Simulation summary

Task: estimate the PBEsol+DMFT at 600 K with a fixed double counting result for the tungsten iron boride WFeB [Pnma] (double counting: fixed, kelvin: 600).
Answer: relative DMFT spectral weight of the magnetic ions at the poorer gap edge (taken as 0 for no gap or a gap set by a wide band) 0.0 %